Within MACE-MPA-0 (machine-learned potential), Ca2ReO4 in I4/mmm (remark: without LO-TO splitting) is found to have a highest-frequency Γ mode without LO–TO splitting of 771 cm⁻¹.